Computed values

DFT-HSE06 run on GeAs2Te4 (space group R-3m), freestanding sheet, 2 layers finished: ionization potential = 4.87 eV
DFT (LDA) run on NbOBr2, freestanding sheet finished: ionization potential = 5.62 eV
HISS run on GeS, freestanding sheet (remark: doubtful) finished: ionization potential = 7.42 eV
r2SCAN+D3(BJ)-ATM run on CsPdO6I (space group P312), (11-20) face, 7.7 Å film finished: ionization potential = 6.18 eV
WC run on MgZn2Te3 (space group I-4m2), (100) face, 10.9 Å film finished: ionization potential = 5.36 eV
DFT-PBEsol run on BaCuBiSe3 (space group P2_1/m), (010) face, 6.2 Å film finished: ionization potential = 4.27 eV
MS-B86bl run on GaSiO3 (space group P-31m), (10-11) face, 10.1 Å film finished: ionization potential = 6.82 eV
DFT-HSE06 run on Mg2PbS3 (space group P-3m1), (11-20) face, 3.8 Å film finished: ionization potential = 6.23 eV
DFT-HSE06 run on CsK2OsO4 (space group I-4m2), (100) face, 9.6 Å film finished: ionization potential = 3.98 eV
DFT-HSE06 run on MgCrF6 (space group P312), (11-20) face, 12.0 Å film (remark: doubtful: this k-mesh is coarse for a metal) finished: ionization potential = 9.45 eV
r2SCAN+D3(BJ) run on MgCuAs (space group P3m1), (11-20) face, 8.2 Å film finished: ionization potential = 4.07 eV
r2SCAN+rVV10 run on LaPbSbO6 (space group P312), (11-20) face, 8.2 Å film finished: ionization potential = 7.08 eV
SCAN run on GeP, sheet finished: ionization potential = 5.95 eV
HISS run on ordered In0.75Ga0.25Se0.75S0.25, neutral S antisite on the In site (next to 1 Ga and 3 Se) in a sheet, 32-atom cell (remark: doubtful) finished: ionization potential = 6.60 eV
optPBE-vdW run on ordered W0.4Mo0.6S1.8Se0.2, neutral S vacancy defect (site 8 of 9) in a sheet, 30-atom cell (remark: doubtful) finished: ionization potential = 5.74 eV
DFT-r2SCAN run on MgCdSSe (space group Pmn21), (100) surface, 10.4 Å film finished: ionization potential = 6.30 eV
DFT-HSE06 run on K2Li2ThS4 (space group C2/m), (010) face, 6.2 Å film finished: ionization potential = 3.63 eV
HISS run on SnSi8C (space group R3m), (11-20) face, 5.6 Å film finished: ionization potential = 4.81 eV
BEEF-vdW run on SrNiF4, (010)-oriented film, about 7 Å thick (on the ordered crystal's own axes), with Br for the outermost F finished: ionization potential = 6.94 eV
DFT-PBEsol run on Sc2S3, Se incorporated on the S sublattice (3-fold site) in a sheet, 1 in 21 finished: ionization potential = 6.87 eV
AM05 run on NiPtO3 (space group R-3), (11-20) face, 10.3 Å film (remark: not the ground state) finished: ionization potential = 5.94 eV
AM05 run on SrAl2TiO6 (space group C2/c), (010) face, 11.0 Å film finished: ionization potential = 6.29 eV
vdW-DF2 run on MgPb2SSe2 (space group P3m1), (11-20) face, 10.2 Å film finished: ionization potential = 4.95 eV
DFT-HSE06 run on InSnI3 (space group C2/m), (110) surface, 17.2 Å film finished: ionization potential = 5.86 eV
r2SCAN+D4 run on TeS2 (space group C2), sheet, 1 layer finished: ionization potential = 5.87 eV
DFT-PBEsol run on SiAs, freestanding sheet finished: ionization potential = 5.37 eV
HISS run on Sc2Te3 (space group Immm), (010) surface, 17.3 Å film finished: ionization potential = 5.53 eV
DFT-PBEsol run on Sc3Ga2N5 (space group Immm), (010) surface, 4.4 Å film finished: ionization potential = 4.14 eV
DFT (LDA) run on Rb2TeCl6 (space group I4/m), (101) surface, 11.8 Å film finished: ionization potential = 6.46 eV
DFT-r2SCAN run on Rb2CaSn2Se4 (space group C2/m), (010) face, 6.2 Å film (remark: doubtful: the cell's symmetry or starting geometry may have kept it from a lower structure) finished: ionization potential = 4.62 eV
rVV10 run on MgMn2Cl6 (space group C2/m), freestanding sheet, 1 layer (remark: not the ground state) finished: ionization potential = 6.49 eV
DFT (LDA) run on Y2NiZnO6 (space group R-3), (11-20) face, 8.1 Å film finished: ionization potential = 6.51 eV